DFT results

Formula  Space group  Method  Result  expt.
BeWO4 (beryllium tungstate)  I4_1/amd  PBE  density 7.71 g/cm³; energy above the lowest-energy combination of other phases 133 meV atom⁻¹; cohesive energy 6.33 eV/atom  -
FrFeF3  C2/c  r²SCAN+U  density 5.77 g/cm³; energy above the lowest-energy combination of other phases 19 meV atom⁻¹  -
V2Cr3O10  Cm  r²SCAN+U  density 4.73 g/cm³; energy above the lowest-energy combination of other phases 39 meV atom⁻¹  -
OsUNaO6  P2_1  r²SCAN+U  density 7.49 g/cm³  -
ordered FeCo2Ge0.75Si0.25  Pm-3m  r²SCAN  density 8.53 g/cm³; energy above the lowest-energy combination of other phases 1 meV atom⁻¹; cohesive energy 4.81 eV/atom; N(EF) 0.15 per eV per atom  -
BiBa2O3I  C2/m  r²SCAN+rVV10  density 5.90 g/cm³; cohesive energy 4.60 eV/atom  -
Ba3P2S8  P-3m1  r²SCAN+rVV10  density 3.68 g/cm³; energy above the lowest-energy combination of other phases -41 meV atom⁻¹; cohesive energy 4.46 eV/atom  -
LiMnPdGe  F-43m  PBE  density 6.97 g/cm³; energy above the lowest-energy combination of other phases 100 meV atom⁻¹; cohesive energy 3.55 eV/atom; N(EF) 0.18 per eV per atom  -
RbOH·2H2O  P4mm  r²SCAN  density 2.59 g/cm³; energy above the lowest-energy combination of other phases -8 meV atom⁻¹; cohesive energy 3.55 eV/atom  -
brannerite-type thorium titanate  -  r²SCAN+rVV10  density 6.12 g/cm³; energy above the lowest-energy combination of other phases 10 meV atom⁻¹; cohesive energy 7.36 eV/atom  density = 6 g/cm³ (β, brannerite, single crystal, directly measured)
cubic barium chloride  -  r²SCAN0  density 3.52 g/cm³  BaCl2 (orthorhombic, Pnma): density = 3.86 g/cm³ (298 K)
IrFeSrNaO6  P2_1  r²SCAN+U  density 6.47 g/cm³; energy above the lowest-energy combination of other phases -1 meV atom⁻¹  -
Pd2EuSb2  P4/nmm  r²SCAN  density 8.80 g/cm³; cohesive energy 3.94 eV/atom; N(EF) 0.54 per eV per atom  -
fcc chromium dihydride  -  PBE  density 5.04 g/cm³; energy above the lowest-energy combination of other phases 45 meV atom⁻¹; cohesive energy 2.84 eV/atom; N(EF) 0.48 per eV per atom  -
Ni9Sn  Cmmm  r²SCAN  density 9.47 g/cm³; energy above the lowest-energy combination of other phases 27 meV atom⁻¹; cohesive energy 4.54 eV/atom; N(EF) 0.97 per eV per atom  -
rhombohedral barium bismuthate  -  r²SCAN  density 7.90 g/cm³; cohesive energy 4.56 eV/atom  BaBiO3 (orthorhombic): density = 7.88 g/cm³
Cs6OI2  Fm-3m  r²SCAN  density 3.46 g/cm³; energy above the lowest-energy combination of other phases 131 meV atom⁻¹; cohesive energy 2.12 eV/atom  -
TaMgLi3O5  P-1  r²SCAN  density 5.42 g/cm³; energy above the lowest-energy combination of other phases 20 meV atom⁻¹; cohesive energy 5.60 eV/atom  -
SnNiF6  R-3  r²SCAN+rVV10  density 4.90 g/cm³; energy above the lowest-energy combination of other phases -65 meV atom⁻¹; cohesive energy 4.30 eV/atom  -
CaBiO3  Pnma  r²SCAN  density 6.85 g/cm³; energy above the lowest-energy combination of other phases 51 meV atom⁻¹; cohesive energy 4.54 eV/atom; N(EF) 0.22 per eV per atom  -
AlBePd2  P4/mmm  r²SCAN  density 8.12 g/cm³; energy above the lowest-energy combination of other phases 47 meV atom⁻¹; cohesive energy 4.60 eV/atom; N(EF) 0.34 per eV per atom  -
AuEu  Cmcm  r²SCAN  density 10.64 g/cm³; energy above the lowest-energy combination of other phases -45 meV atom⁻¹; cohesive energy 3.67 eV/atom; N(EF) 0.72 per eV per atom  -
L-antimony(III) oxyfluoride  Pnma  PBE  density 4.70 g/cm³; energy above the lowest-energy combination of other phases -11 meV atom⁻¹; cohesive energy 4.10 eV/atom  -
ThTl3F7  Cmcm  r²SCAN+rVV10  density 8.51 g/cm³; energy above the lowest-energy combination of other phases -9 meV atom⁻¹; cohesive energy 4.89 eV/atom  -
Ga5Dy7Ba18O36  P321  HSE06  density 6.92 g/cm³; energy above the lowest-energy combination of other phases 66 meV atom⁻¹  -
Ni2CdF7  P2_1/c  r²SCAN+U  density 4.78 g/cm³; energy above the lowest-energy combination of other phases 33 meV atom⁻¹  -
Y2PtAs2  P63/mmc  r²SCAN  density 7.80 g/cm³; energy above the lowest-energy combination of other phases 34 meV atom⁻¹; cohesive energy 5.45 eV/atom; N(EF) 0.19 per eV per atom  -
Pt3DyB2  P6/mmm  PBE  density 14.96 g/cm³; energy above the lowest-energy combination of other phases 216 meV atom⁻¹; N(EF) 0.55 per eV per atom  -
BaTe2Cl  Cmcm  optB86b-vdW  density 5.52 g/cm³; energy above the lowest-energy combination of other phases 42 meV atom⁻¹; N(EF) 0.18 per eV per atom  -
antiperovskite SnLa3N  -  r²SCAN  density 6.83 g/cm³; energy above the lowest-energy combination of other phases -39 meV atom⁻¹; cohesive energy 5.11 eV/atom; N(EF) 0.63 per eV per atom  -
Cr2SiO7  P1  r²SCAN+U  density 3.38 g/cm³  -
InZnSr  P-6m2  r²SCAN  density 5.39 g/cm³; cohesive energy 2.32 eV/atom; N(EF) 0.45 per eV per atom  -